trigonal VW2TaS8 (space group P3m1) / rVV10 / electronic density of states near the Fermi level (within about 0.4 eV): 0.291 states/eV per atom / spin polarization around the Fermi energy: -18.09 % / largest atomic spin magnetic moment: 0.800 Bohr magnetons